Calculated properties

compound & symmetry & case & functional & remark & result \\
\hline
diamond cubic Si & Fd$\bar{3}$m & Te at a substitutional site paired with an O interstitial defect ($\mathrm{Te_{Si}}$–$\mathrm{O_{i}}$), q = 0, point group Cs & RPBE at r²SCAN's lattice & - & average O–Si bond length (2 bonds of the defect O, 64-site supercell, single k-point) 1.639 Å \\
reaction AlCpCl2* → AlCl2* + (Cp)* on Al-terminated γ-TiAl(110) & - & - & optB88-vdW//rev-vdW-DF2 & this method puts whole depositions too far uphill & surface reaction energy ΔE, each adsorbate in its own cell 0.18 eV \\
a-In-Zn-O (cation ratio In:Zn = 1:1) & - & O atom (neighbours In at 2.11 Å (which has 5 O), In at 2.13 Å (6 O), In at 2.22 Å (5 O)), pristine structure from quench run 4, 1 eV line broadening, absolute energy scale set by the measured peak of ZnO & LAK with a full core hole on r²SCAN geometries & such values missed their lab check; a learned potential made the glass & X-ray absorption onset E$_{onset}$ at the O K edge (0.25 Mb criterion) 531.24 eV; normalized first moment of the O K-edge XAS spectrum over 528–548 eV 538.04 eV; E$_{peak}$ (O K-edge XAS, peak 1 of 4) 532.8 eV; O K-edge NEXAFS peak energy (2nd peak out of 4) 535.0 eV; hν at O K-edge XAS peak 3 of 4 540.8 eV; energy position of peak 4 of 4 in the O K-edge X-ray absorption near-edge structure 544.0 eV \\
slab model of the orthorhombic Pca21 Hf$_{0.5}$Zr$_{0.5}$O$_2$ (111) surface (free-standing, 2 cation layers) & - & polar direction c, Hf/Zr/Hf/Zr plane sequence, each surface loses 4 O per 45 Å² cell and gains 2 F per O lost & LDA on r²SCAN+rVV10 geometries & not checked against measurements; it may have no barrier to the lower form; only metastable & vacuum level of the positively polarized surface relative to the negatively polarized surface -0.37 eV \\